Calculated properties

At the r2SCAN meta-GGA level, LaF3 in P63/mmc (+2% uniaxial strain along [0001], other dimensions held) (remark: doubtful: the pseudopotential, basis or grid may have caused an error) shows a calculated E_gap of 8.40 eV. Experimentally, unstrained LaF3 (P-3c1) has a band gap of 9.7 eV.
At the WC level, RuFeP4 in P2/m (+1% biaxial strain in the (001) plane) shows a calculated E_gap of 0.20 eV.
According to HSE06+D3(BJ), CN2OTe2 in P212121 has a calculated E_gap of 0.92 eV.
According to HSE12, CaO2 (calcium oxide) in Fm-3m (remark: doubtful: a missing or small moment may come from starting with too little spin, or none) has a calculated E_gap of 0.00 eV.
According to optPBE-vdW, the Ba-Ir-Bi compound BaIrBi2 in Cmcm has a calculated E_gap of 0.00 eV.
At the DD-PBE0 level, SrPbCl6 (strontium lead chloride) in R-3 shows a calculated E_gap of 3.68 eV.
At the HSE06 hybrid DFT level, the Y-Fe-Cd compound YFeCd5 in P4/mmm (-1.6% equibiaxial strain in (110)) (remark: not the ground state) shows a calculated E_gap of 0.00 eV.
At the HSE06 hybrid DFT level, Ag2ZnCl4 in Ama2 shows a calculated E_gap of 3.33 eV.